Computed values

LuPb2(100) [No. 139] (5.8 Å film) was studied in DFT (PBEsol), where its work function equals 3.22 eV.
Within DFT-LDA, Mo2RuNi(100) [No. 139] (3.8 Å film) is found to have a work function of 4.25 eV.
Within DFT (PBEsol), a (100) film of BaAu2InSn (about 9 Å thick, with Pt for the outermost Au) is found to have a work function of 3.68 eV.
Within HSEsol, Nb8Ir(001) [No. 69] (13.7 Å film) is found to have a work function of 4.72 eV.
Within PBEsol+SOC, a (10-10) slab of iron diboride (FeB2) [No. 194] (4.8 Å film) is found to have a work function of 4.63 eV.
Within HSE06 hybrid DFT, PdAu2In(100) [No. 119] (10.3 Å film) is found to have a work function of 4.57 eV.
NiCu2(0001) [No. 164] (18.4 Å film) was studied in HSE06 hybrid DFT, where its work function equals 4.67 eV.
Within r²SCAN+SOC, the (110) surface of BaPdP [I41md] (12.4 Å film) is found to have a work function of 3.04 eV.
Within vdW-DF2, the (11-20) surface of Nb2Ru [P-3m1] (4.5 Å film) is found to have a work function of 4.06 eV.
Within r2SCAN meta-GGA, a (010) slab of sodium nickel oxide (NaNiO2) [No. 59] (11.3 Å film) (remark: doubtful: a missing or small moment may come from starting with too little spin, or none) is found to have a work function of 4.11 eV.
Mg3ScNi4(110) [No. 123] (4.4 Å film) was studied in DFT (PBEsol), where its work function equals 3.45 eV.
Within r2SCAN meta-GGA, MnNi5(010) [No. 65] (10.5 Å film) (remark: doubtful) is found to have a work function of 4.67 eV.
Within DFT (PBEsol), a (110) thin film of ytterbium disilicate (Yb2Si2O7) (about 11 Å thick) is found to have a work function of 6.20 eV.
Within rev-vdW-DF2, a (001) thin film of RhPt3In (about 8 Å thick ({110} on the underlying tetragonal axes), with Cd for the outermost In) is found to have a work function of 5.31 eV.
MoCoGa(110) [No. 216] (9.8 Å film) was studied in r²SCAN+rVV10, where its work function equals 4.57 eV.
The (11-20) surface of HfZrO [P3m1] (8.1 Å film) was studied in DFT (PBEsol), where its work function equals 3.10 eV.
Within DFT (PBEsol), a (101) thin film of Ta2Al (about 10 Å thick, with Ga for the outermost Al) is found to have a work function of 4.19 eV.
Within rev-vdW-DF2, a two-dimensional (2D) nanosheet of ordered InSbS1.5Te1.5 [No. 6] (1 layer) (remark: doubtful) is found to have a work function of 5.37 eV.
Within rev-vdW-DF2, the (11-20) surface of VWTaC3 [P3m1] (6.1 Å film) is found to have a work function of 4.70 eV.
Within r²SCAN+SOC, the (100) surface of Au2Ag [Pnma] (8.7 Å film) (remark: doubtful: the k-mesh, or the interpolation on it, may be too coarse) is found to have a work function of 4.62 eV.
Ca2Ni2Ga3(100) [No. 12] (13.4 Å film) was studied in r2SCAN meta-GGA, where its work function equals 3.19 eV.
The (100) surface of BaPt2Al2 [P4/nmm] (8.9 Å film) was studied in HSE06 hybrid DFT, where its work function equals 3.28 eV.
The (010) surface of Au6Sn3Bi [Cmc21] (10.8 Å film) was studied in HISS, where its work function equals 4.48 eV.
Y4CuZn2Ga(11-20) [No. 166] (9.9 Å film) was studied in DFT-LDA, where its work function equals 3.68 eV.